First-principles data

LDA gives a sheet of CdSn2O2Br2 (C2/m) (2 layers) a computed band gap of 1.97 eV.
PBEsol predicts that a (100)-oriented slab of La$_{3}$Ir (about 11 Å thick, with yttrium in place of the outermost lanthanum) has a computed band gap of 0.00 eV.